Calculated properties

MgZn2-type ZrTc₂ by r2SCAN meta-GGA → shear modulus 34 GPa, Young's modulus 98 GPa
MnNi₆In₂Ge₄ (P6/mmm) by DFT (PBE) → largest atomic moment 3.41 μB, magnetisation 0.00 T, size of the spin polarisation at Fermi level 0.0 %, lead of parallel spins over the best other order -61 meV per magnetic atom